According to rev-vdW-DF2//r²SCAN+rVV10, H2O adsorbed on a full inhibitor layer of butanal (bound by butanal → C4H7O* + ½ H2; 5.9 per nm²) on bare Mo(110) (1.54 nm² cell) (remark: r2SCAN+rVV10 missed its lab check on layers' densities and losses; the reference surface relaxed to a lower form) has an E_ads of the molecule (negative = bound) of -0.07 eV.